Compound & Space group & System & Functional & Result \\
\hline
Li$_{2}$Pt$_{3}$Ga & P$\bar{3}$m1 & - & DFT (r2SCAN) & V/N 13.1 Å^3/atom \\
half-Heusler VCoSn & F-43m & temperature: 300, bands: hse06, carriers: holes, doping: 19 & strained cells' stresses (r²SCAN) & P-wave modulus M as provided to AMSET 248 GPa \\
InS & P6$_{3}$/mmc & - & r²SCAN+rVV10 & calculated E$_{P}$ at the smallest direct gap 2.83 eV \\
CaF$_{2}$ & Fm$\bar{3}$m & - & PBE0 & net spin moment 0.00 μB/atom \\
ZrSnO$_{4}$ & Cmmm & - & HSEsol & V/N 12.2 Å^3/atom \\
NiPd3Cu3H3 & I4mm & - & r²SCAN+rVV10 & net spin moment 0.00 μB/atom \\
PbPd3O8 & Pm & - & DFT (r2SCAN) & B$_{0}$ 63 GPa \\
CuBe$_{3}$BS$_{5}$(011) surface & C222$_{1}$ & - & DFT (r2SCAN) & IP 5.61 eV \\